compound; case; theory; remark; d(Al_ads–Sc_surf), shortest [angstrom]; d(C_ads–Sc_surf), shortest [angstrom]; d(H_ads–Sc_surf), shortest [angstrom]; Al–C bond length in the adsorbate [angstrom]; maximum C–H bond distance in the adsorbate [angstrom]; Al–H bond length in the adsorbate [angstrom]
AlH(CH3) adsorbed on Al/Sc-terminated Al3Sc(111) precovered with 10.3 Sc per nm²; 1.16 nm² cell; rev-vdW-DF2; an adsorbed state may be short-lived; 2.74; 2.35; 2.09; 2.11; 1.12; 1.89